Calculations on NbCoMo₄ (space group Cmm2) (on the lattice of NbWMo4) with r²SCAN (remark: without LO-TO splitting) yield a highest zone-center phonon of 237 cm-1.